formula	symmetry	functional	bulk modulus [GPa]
Li2PdIn	F-43m	r²SCAN	66
Ca4AlSi3	Pmm2	r²SCAN	51
Sr5Si2P	I4/mcm	r²SCAN	37
orthorhombic TmMnO₃	-	r2SCAN+U	183
triclinic ordered CuIn₀.₅Al₀.₅SeS	P1, #1	r²SCAN	73
triclinic ordered Hf₀.₂₅Ti₀.₇₅O₂	P1̄, #2	r²SCAN	147
Ba5PdAu4	P4/mmm	r²SCAN	37
monoclinic C₁₂H₁₀Cl₂N₄Zn	C2/c, #15	r2SCAN+rVV10	19
orthorhombic BaLa₂TiN₄	Cmcm, #63	r²SCAN	105
tetragonal Y₅AgIn₄	P4/mmm, #123	r²SCAN	63
orthorhombic YbCoGe₂	Cmcm, #63	r²SCAN	100
cubic Li₂MgIn	Fm3̄m, #225	r²SCAN	33